DFT results

crystal & space group & system & functional & remark & result \\
\hline
clean (2×1)-reconstructed Si0.5Ge0.5(001) under −2.0% epitaxial strain, matched to Si & - & reaction AsH3(g) → AsH2* + H* (dissociative adsorption; AsH2 goes to the Si atom and H to the Ge atom) at the two atoms of one dimer (bare Si and bare Ge), 2.36 nm² cell & transition-state theory on rev-vdW-DF2//r2SCAN+rVV10 & r2SCAN+rVV10 missed its lab check on barriers; one random arrangement of the alloy & common logarithm of the rate constant in s⁻¹ for the adsorbed reactant to cross the barrier at 800 °C 9.5; common logarithm of the rate constant in s⁻¹ for the adsorbed reactant to cross the barrier at 1000 °C 10.0 \\
c-Si & - & interstitial Na atom paired with a substitutional Au impurity (Na_i–Au_Si), in its lowest form at each charge & DD-r2SCAN & the spin is unsure & lowest eigenvalue of the elastic dipole tensor in charge state 0 (positive for lattice expansion) 0.5 eV; intermediate eigenvalue of the elastic dipole tensor in charge state 0 (positive for lattice expansion) 14.1 eV; maximum eigenvalue of the elastic dipole tensor P_ij for q = 0 (positive = expansive) 15.1 eV \\
the gas-phase protolysis SiHClI2 + HI → SiHI3 + HCl & - & - & r2SCAN-D4//ωB97X-D3(BJ) & the same calculation in ωB97M-V missed its lab check on activation energies & Δ‡H at 298 K (singlet PES, referenced to separated reactants) 149.4 kJ/mol \\
polar orthorhombic (Pca21) HfO2 with Mg on 6.25% of the cation sites and compensating vacancies on 3.12% of the O sites & - & (111) film at +2% biaxial strain, one quasi-random Hf30Mg2O62 cell, uniform polarization reversal with the polar and spacer layers swapping roles & PBEsol & not checked against measurements; another path to the same state is lower & polarisation switching barrier 78.6 meV per formula unit \\
bare GaN(10-10) & - & band of the antisymmetric Ga-N stretch of N bonded to three Ga and Si (the higher in wavenumber of 2 such; one mode per cell) at the reacting site after the step SiMe3(NMe2) → SiMe3* + NMe2*, 1.0 nm² cell & r2SCAN+rVV10 & not checked against measurements; the product may have lower forms & IR intensity per cell with the field normal to the surface 0.0 km/mol \\
SiH2Cl adsorbed on Si-terminated MnP-type RhSi(011) (axes b < a < c) precovered with 20.2 Rh per nm² & - & 1.58 nm² cell & rev-vdW-DF2 & a bond is so stretched that an adsorbate may be little more than its pieces; an adsorbed state may be short-lived & net adsorbate charge (Bader partitioning of the electron density) 0.53 e; adsorption-induced work function shift Δφ 0.11 eV; top harmonic vibrational frequency of the adsorbed species 1790 1/cm \\
wurtzite ZnO & P63mc & Al on Zn's site next to a vacancy of Zn, charge -1, C1 symmetry, further mode above the host's phonon bands: the 2nd highest of 2 calculated, largest on an O with 3 Zn as neighbours & r2SCAN & the defect has a further local mode, which wasn't calculated & vibrational frequency in the harmonic approximation 630 1/cm \\
a-GaZnO (Ga:Zn = 2:1) & - & Ga atom (neighbours O at 1.83, 1.86, 1.87 and 1.88 Å; nearest metal Zn at 3.02 Å; 4.62 Å from the defect) at an O vacancy (charge +1; the missing O was bonded to 2 Ga and 1 Zn; nearest metals Ga at 1.9 Å, Zn at 2.5 Å, Zn at 2.9 Å, Ga at 3.2 Å and Ga at 3.5 Å) & HSE06 on r2SCAN geometries & a learned potential made the glass; this form is never the stable one in HSE06 & l = 0 component of the spin population in the atom's PAW augmentation sphere 0.012 electrons; p-orbital spin population in the atom's PAW sphere 0.011 electrons; spin-up minus spin-down d occupation in the atom's PAW sphere 0.001 electrons \\
the aqueous cleavage of the Si-Ge bond of SiF3-Ge(GeH3)3 (a cluster model of SiGe) by OH⁻ & - & 3 further explicit waters, etchant at 1 mol/L, associative path & ωB97M-V/C-PCM//B3LYP-D4 & this method missed its lab check & ΔG_INT4 relative to infinitely separated reactants (bond cleaved, new group on the centre), 25 °C -60.7 kJ/mol; ΔG of the product complex vs. separated reactants (25 °C) -154.3 kJ/mol \\
surface step CH2CHCHCH* + O* → CH2CHCCH* + OH* on the (100) face of rhodium & - & - & r2SCAN+rVV10//rev-vdW-DF2 & not checked against measurements & Δ_rE for separately adsorbed species -0.42 eV \\
ordered ZnSe0.25S0.75 & #215 & interstitial Pt atom (Pt_i), an ordered alloy & HSE06 & - & distance between Pt and its nearest neighbor S in the +2 charge state 2.44 Å; distance between Pt and its nearest neighbor S in the +1 charge state 2.23 Å; distance between Pt and its nearest neighbor S in the 0 charge state 2.28 Å \\
single free layer of graphene & - & one impact of a neutral 50 eV Ar atom, incident at 75° from the normal, on a line that passes 1.77 Å from C at the top and 1.39 Å from C at the top, slab at 0 K, depths below the host's highest atom, negative above it & r2SCAN molecular dynamics & one trajectory, not a mean & total kinetic energy of the slab atoms after 154 fs 2.23 eV \\